DFT results

Measurements on MnAlGe (Cu2Sb type, P4/nmm) find an ordered moment of 1.7 μB (for Mn, M(I) site).
Q: What does r2SCAN give for MnAlGe [Pmmn] (spins up-up-down-down)?
A: The D(E) averaged from about 0.4 eV below to about 0.4 eV above E<sub>F</sub> is 0.335 states/eV per atom and the maximum spin magnetic moment on a single atom is 2.974 μ_B.